Computed values

* Mn dopant in an asymmetrical Σ9 [1-10] (111)/(-1-15) tilt grain boundary of FCC Cu, areal solute density 1/1.00 nm⁻²: RPBE (remark: the same calculation in r2SCAN missed its lab check) segregation energy from a substitutional site in bulk Cu (negative if bound) (most stable site) -0.17 eV